[PBE+D3(BJ)] 3R-WS2 in R3m, -3% biaxial strain in the (0001) plane: lowest zone-center optical phonon frequency (negative if imaginary) = 301.0 cm-1
[PBEsol] TiAu2 in I4/mmm: lowest zone-center optical phonon frequency (negative if imaginary) = 120.2 cm-1
[PBEsol] ThHg2 in P63/mmc: lowest zone-center optical phonon frequency (negative if imaginary) = 57.86 cm-1
[r2SCAN] Y₂Sc₃GaN₆ in C2/m, #12: lowest zone-center optical phonon frequency (negative if imaginary) = -75.59 cm-1
[PBEsol] PbGeTi2O6 in P4/mmm: lowest zone-center optical phonon frequency (negative if imaginary) = -208.3 cm-1
[EAM (force field)] WCo₂ in Fd3̄m, #227: lowest zone-center optical phonon frequency (negative if imaginary) = 64.80 cm-1
[PET-OMat-S (machine-learned potential)] Zn₄SnGeSi₂N₈ in P1, #1: lowest zone-center optical phonon frequency (negative if imaginary) = 116.5 cm-1
[PBE+D4] defect chalcopyrite ZnIn₂Se₄, +2% (001) biaxial strain: lowest zone-center optical phonon frequency (negative if imaginary) = 68.83 cm-1
[GFN1-xTB (tight binding)] SnGe7 in Amm2: lowest zone-center optical phonon frequency (negative if imaginary) = 34.99 cm-1
[LDA] pyrite-type MgTe₂, (111)-plane biaxial strain: +1.5%, cell clamped out of plane: lowest zone-center optical phonon frequency (negative if imaginary) = 52.01 cm-1
[PBEsol] SrCaZr₂O₆ in P4/mmm, #123: lowest zone-center optical phonon frequency (negative if imaginary) = -155.1 cm-1, average high-frequency dielectric constant = 4.659, polarization-averaged long-wavelength refractive index = 2.158, optical birefringence (extraordinary minus ordinary) = 0.000
[PET-OMAD-S (machine-learned potential)] AuScSe₂ in P3m1, #156, +1.2% (112̄0) biaxial strain: lowest zone-center optical phonon frequency (negative if imaginary) = 61.56 cm-1
[SevenNet-0 (machine-learned potential)] Gd₂Au₂GaP in P6̄m2, #187: lowest zone-center optical phonon frequency (negative if imaginary) = -37.13 cm-1
[PBE+D3(BJ)] 1T-SnSe₂, at p = 6 GPa: lowest zone-center optical phonon frequency (negative if imaginary) = 152.1 cm-1
[rev-vdW-DF2] H2NiO2 in P-3m1, -0.75% biaxial strain in the (0001) plane: lowest zone-center optical phonon frequency (negative if imaginary) = 316.8 cm-1
[SevenNet-l3i5 (machine-learned potential)] SrAuBi in P6₃/mmc, #194, -0.5% (101̄0) biaxial strain: lowest zone-center optical phonon frequency (negative if imaginary) = -25.44 cm-1
[r2SCAN] CdZn₇S₈ in P3m1, #156, shear strain of +5.4% between the [0001] and [11̄00] directions: lowest zone-center optical phonon frequency (negative if imaginary) = 28.21 cm-1, average high-frequency dielectric constant = 5.473, polarization-averaged long-wavelength refractive index = 2.339
[PBEsol] PbAlS₂F in P4/mmm, #123 (remark: doubtful): lowest zone-center optical phonon frequency (negative if imaginary) = 13.24 cm-1
[EAM (force field)] Ti₂CuAl₂ in R3m, #160: lowest zone-center optical phonon frequency (negative if imaginary) = 62.96 cm-1
[PBEsol] HfRh₃ in Pm3̄m, #221, -3.6% (001) biaxial strain: lowest zone-center optical phonon frequency (negative if imaginary) = 130.2 cm-1
[PBE] LaPd₂As₂ in P4/mmm, #123: lowest zone-center optical phonon frequency (negative if imaginary) = 75.63 cm-1
[PBEsol] HfSiSe in P4/nmm, #129, +2% (001) biaxial strain: lowest zone-center optical phonon frequency (negative if imaginary) = 90.04 cm-1
[PET-OMAD-S (machine-learned potential)] Sb₃As in R3̄m, #166, +3% (0001) biaxial strain: lowest zone-center optical phonon frequency (negative if imaginary) = 55.48 cm-1
[SevenNet-l3i5 (machine-learned potential)] rhombohedral Sb in R3̄m, #166: lowest zone-center optical phonon frequency (negative if imaginary) = 94.81 cm-1